Simulation summary

Crystal & System & Functional & Remark & Vacuum level at the polarization's positive face minus that at its negative face [eV] \\
\hline
substrate-free HfO$_{2}$ film with a thickness of 5 cation layers, cut parallel to the (111) plane of the polar Pca21 crystal & P ∥ c, 2 × (O → 2 F) per face, 45 Å² cell & PBEsol on r2SCAN+rVV10 geometries & not checked against measurements; it may have no barrier to the lower form; only metastable & -1.50 \\
substrate-free ZrO$_{2}$ film with a thickness of 8 cation layers, cut parallel to the (101) plane of the polar Pca21 crystal & polar along c, each face carrying 3 NH$_{3}$ per 37 Å² surface cell & r2SCAN on r2SCAN+rVV10 geometries & not checked against measurements; it may have no barrier to the lower form; sensitive to the arrangement of H; only metastable & -1.87 \\
substrate-free Hf$_{0.5}$Zr$_{0.5}$O$_{2}$ film with a thickness of 5 cation layers, cut parallel to the (101) plane of the polar Pca21 crystal & P$_{s}$ along c, interleaved Hf and Zr atomic layers, nothing adsorbed & r2SCAN+rVV10 & not checked against measurements; it may have no barrier to the lower form; only metastable & -1.02 \\
freestanding (0001)-oriented film of wurtzite AlN (P63mc, 3 cation layers thick) & 2×2 supercell, 3 F⁻ adsorbed on the positive surface and as many H⁺ on the negative surface per 33 Å² cell & r2SCAN+rVV10 & not checked against measurements; sensitive to the arrangement of H & 4.65 \\